tetragonal Mg3AuAg2 intermetallic (P4/mmm) by r2SCAN+SOC → density of states within about 0.2 eV of the Fermi level 0.276 states/eV per atom
CaZnSi (P63/mmc) by HSEsol → density of states within about 0.2 eV of the Fermi level 0.154 states/eV per atom